Calculated properties

Q: What does rev-vdW-DF2 give for AlI3 on Al/Co-terminated CoAl(110) with 3.3 preadsorbed PF3 per nm² (0.91 nm² cell) (remark: an adsorbed state may be short-lived)?
A: The minimum bond length from adsorbed-species aluminum to surface cobalt is 2.31 Å, the nearest-neighbor distance from adsorbate Al to surface Al is 3.00 Å, the minimum bond length from adsorbed-species iodine to surface cobalt is 2.60 Å, the minimum bond length from adsorbed-species iodine to surface aluminum is 3.03 Å and the largest Al-I bond length inside the adsorbate is 2.83 Å.